{"compound": "Ga-Zn-O in the amorphous phase (Ga:Zn at. ratio 2:1)", "system": "O atom (neighbours Ga at 1.89 Å (which has 4 O), Ga at 1.92 Å (4 O), Ga at 1.94 Å (4 O); 2.19 Å from the defect) at an O vacancy (charge +2; the missing O was bonded to 3 Ga; nearest metals Ga at 1.7 Å, Ga at 1.9 Å, Ga at 2.5 Å, Ga at 3.3 Å and Zn at 3.3 Å), 1 eV broadening applied, energy calibrant: measured ZnO peak", "method": "r2SCAN with half a core hole", "remark": "not checked against measurements; a learned potential made the glass; includes a lasting rearrangement of the glass", "O K-edge absorption cross section at the 1st of 3 peaks [Mb]": 1.29, "X-ray absorption cross-section σ at the 2nd of 3 O K-edge peaks [Mb]": 0.78, "O K-edge absorption cross section at the 3rd of 3 peaks [Mb]": 0.57}
{"compound": "Ga1 In1 O4 Zn1", "space_group": "No. 10", "system": "Al_Ga-F_i complex, ordered cation arrangement, net magnetization 1 μB (q = 0), 0 μB (q = -1)", "method": "hybrid DFT (HSE06)", "remark": "such energies were too low in their lab check", "vertical luminescence energy for conduction-band electron capture, initial defect charge 0 [eV]": 0.50, "Franck-Condon photoionization energy for electron release from charge -1 [eV]": 2.96, "vertical transition energy for radiative hole capture, initial charge state -1 [eV]": 0.06, "vertical optical transition energy for hole ionization at q = 0 [eV]": 2.52}
{"compound": "partially Br-substituted Ge(100)-(2×1):H (one H per dimer atom, 4.7 H nm⁻² exchanged for Br)", "system": "periodic surface cell, 1.28 nm² in area", "method": "r2SCAN+rVV10", "remark": "this method missed its lab check on level shifts", "E_VBM − E_vac for the upper half of the slab [eV]": -5.97, "lowest empty level of the top half of the slab, measured from vacuum [eV]": -4.61}
{"compound": "the aqueous cleavage of the Si-Si bond of SiH2-Si on an edge of a ten-atom cage cut from silicon and capped with H, as on a (100) face (a cluster model of silicon) by water (helped by NH3)", "system": "3 further explicit waters, etchant at 1 mol/L, direct path with no adduct", "method": "PBE0-D3(BJ)/SMD//B3LYP-D4", "remark": "this method missed its lab check", "overall free-energy barrier ΔG‡ (25 °C, largest climb from the reactants or any earlier minimum) [kJ mol⁻¹]": 70.5, "per-bond log10 TST rate (rate in s⁻¹) for 1 M etchant at T = 25 °C": 0.4}
{"compound": "lone Ni adatom on 3% biaxially compressed Cu(100)", "method": "r2SCAN+rVV10", "minimum adatom–Cu distance at the TS of the lowest-barrier hop [Å]": 2.28, "adatom height at the transition state of the easiest hop, relative to the clean surface's outermost atom [Å]": 1.84, "Bader charge in the transition state (TS) of the easiest hop [e]": 0.08, "absolute value of the Hirshfeld-projected spin moment on the adatom, easiest-hop TS [μB]": 1.10}
{"compound": "gas-phase ion-pair formation e⁻ + Ru(CO)2(tBu-dad) → Ru(CO)(tBu-dad)⁻ + CO⁺ + e⁻", "system": "tBu-dad: 1,4-di-tert-butyl-1,4-diazabutadiene", "method": "PBE0-D3(BJ)//ωB97X-D3(BJ)", "remark": "not checked against measurements; a ground state's spin is unsure", "thermodynamic threshold energy at 0 K [eV]": 15.16}
{"compound": "corundum (Al2O3)", "system": "Ga_Al-O_i complex, charge +1, spin 1/2, about C1 symmetry, nucleus: Al with 6 O at 1.76 to 1.96 Å, 1.77 Å from the atom with the most spin", "method": "hybrid DFT (HSE06)", "aluminum-27 nuclear quadrupole coupling eQV_zz/h [MHz]": -11.1, "electric field gradient asymmetry parameter": 0.26, "atomic spin population (Voronoi partitioning) [electrons]": -0.004, "s-projected spin magnetization within the atom's PAW sphere [electrons]": -0.002, "p contribution to the site's PAW-sphere spin magnetisation [electrons]": -0.003}
{"compound": "pristine W(110)", "system": "ordered monolayer of the phosphonic acid C6H2F5O3P (R-PO(OH)2 → RPO3H* + ½ H2, R = pentafluorophenyl), 3.54 × 10¹⁴ molecules/cm², 2 per cell", "method": "optB88-vdW on rev-vdW-DF2 geometries", "remark": "not checked against measurements; noisy by about 0.05 eV", "Φ_bare [eV]": 5.06}
{"compound": "3C-SiC", "system": "C_Si-H_i complex, 3C polytype, charge 0, C3v symmetry, local vibrational mode: the 4th highest of 5, mostly of atoms other than the defect's H and C, in a phonon gap", "method": "DFT (r2SCAN)", "weight in the mode's kinetic energy distribution (KED) of a single C at 1.58 Å from the defect C, highest of 3 such atoms": 0.28, "fraction of the mode's kinetic energy on one C atom 1.58 Å from the defect C (2nd largest among 3 such atoms)": 0.26, "3rd largest fractional contribution to the kinetic energy of the mode among the 3 carbon atoms 1.58 Å from the defect's carbon atom": 0.24}
{"compound": "(100) silicon with a 2×1 dimer reconstruction and every dimer atom singly F-terminated", "system": "etch step Cl2(g) → Cl (on a further Si and a further Si) + Cl (on the site's own Si), with the surface's Si-Si parted (the first reaction of Cl2 near the Si-Si back bond of (*Si)2SiF2; once the site has reacted with 1 F2), simulation box with 1.18 nm² in-plane area", "method": "HSE06-D3(BJ)//r2SCAN+rVV10", "remark": "not checked against measurements", "adsorption energy ΔE_ads of the unreacted species (more negative = more strongly bound) [eV]": -0.21, "energy change on forming the product from the separated reactants [eV]": -1.13}
{"compound": "CH2CH2I* on CH2CHCH2-precovered Ir(111), 2.9 CH2CHCH2 nm⁻²", "system": "slab area 1.03 × 10⁻¹⁴ cm² per cell", "method": "rev-vdW-DF2", "remark": "the layer rearranges into a higher form than its reference, and a lower one may exist", "d(C_ads–Ir_surf), shortest [Å]": 2.14, "d(I_ads–Ir_surf), shortest [Å]": 2.73, "r(C–H) within the adsorbate [Å]": 1.10, "C-C bond length of the adsorbed species [Å]": 1.49, "r(C–I) within the adsorbate [Å]": 2.27}
{"compound": "the reaction ZrCpCl3* + H* → ZrCl3* + CpH* on Al-terminated D023-ZrAl3(110)", "method": "harmonic transition-state theory on r2SCAN+rVV10//rev-vdW-DF2", "remark": "the same calculation in rev-vdW-DF2 missed its lab check on barriers; only an estimate, as no saddle converged", "log₁₀(k1/s⁻¹), forward step, per site with θ = 1 for each adsorbed reactant, T = 200 °C": -10.3, "log₁₀(k1/s⁻¹), forward step, per site with θ = 1 for each adsorbed reactant, T = 300 °C": -6.3, "log₁₀(k1/s⁻¹), forward step, per site with θ = 1 for each adsorbed reactant, T = 400 °C": -3.5, "log10(k_rev/s⁻¹) at 300 °C, per site at unit coverages": 1.7}